Computed values

| Compound | Theory | Remark | Result |
|---|---|---|---|
| crystalline MoTa on amorphous HfSiO4 with 2 O/nm² between them | DFT-r2SCAN | a learned potential made the glass; this method failed its lab check | effective metal work function 4.392 eV |
| crystalline TaN on amorphous HfSiO4 with 2 O/nm² between them | DFT-r2SCAN | a learned potential made the glass; this method failed its lab check | effective metal work function 5.437 eV |
| amorphous ZrO2 with a crystalline TcW overlayer, interfacial oxygen 4.5 nm⁻² | DFT-r2SCAN | a learned potential made the glass; this method failed its lab check | effective metal work function 4.364 eV |
| amorphous SiO2 with a NiPb overlayer | DFT-r2SCAN | a learned potential made the glass | effective metal work function 3.984 eV; electrode work function (WF) after interface cleavage 3.954 eV; unrelaxed work of adhesion 0.054 J/m2 |
| crystalline NbPd on amorphous HfO2 | DFT-r2SCAN | a learned potential made the glass; this method failed its lab check | effective metal work function 4.102 eV |
| amorphous Al2O3 with a crystalline Rh3Pt overlayer, interfacial oxygen 2 nm⁻² | DFT-r2SCAN | a learned potential made the glass; this method failed its lab check | effective metal work function 5.641 eV |
| amorphous Al2O3 with a crystalline ZrC overlayer, interfacial oxygen 7 nm⁻² | DFT-r2SCAN | a learned potential made the glass; this method failed its lab check | effective metal work function 4.147 eV |
| amorphous HfO2 with a Mn3Mo overlayer | DFT-r2SCAN | a learned potential made the glass; this method failed a lab check: effective work function on HfO₂ | effective metal work function 4.004 eV |
| amorphous ZrO2 with a largely disordered BeRu overlayer, interfacial oxygen 4.5 nm⁻² | DFT-r2SCAN | a learned potential made the glass; this method failed its lab check | effective metal work function 4.284 eV |
| amorphous HfO2 with a crystalline TaZrC2 overlayer, interfacial oxygen 7 nm⁻² | DFT-r2SCAN | a learned potential made the glass; this method failed its lab check | effective metal work function 3.800 eV |
| amorphous HfO2 with an AgCu overlayer | DFT-r2SCAN | a learned potential made the glass; this method failed a lab check: effective work function on HfO₂ | effective metal work function 3.935 eV |
| amorphous Al2O3 with a crystalline Ta3Ru overlayer | DFT-r2SCAN | a learned potential made the glass; this method failed its lab check | effective metal work function 3.829 eV |
| amorphous SiO2 with a Sc overlayer | DFT-r2SCAN | a learned potential made the glass | effective metal work function 3.298 eV; electrode work function (WF) after interface cleavage 3.112 eV; unrelaxed work of adhesion 3.837 J/m2 |
| largely disordered Cd3Ca on amorphous Al2O3 with 2 O/nm² between them | DFT-r2SCAN | a learned potential made the glass; this method failed its lab check | effective metal work function 3.733 eV |
| amorphous ZrO2 with a PtRe overlayer | DFT-r2SCAN | a learned potential made the glass; this method failed a lab check: effective work function on HfO₂ | effective metal work function 4.601 eV |
| amorphous HfSiO4 with a BeSb overlayer | DFT-r2SCAN | a learned potential made the glass; this method failed a lab check: effective work function on HfO₂ | effective metal work function 4.105 eV |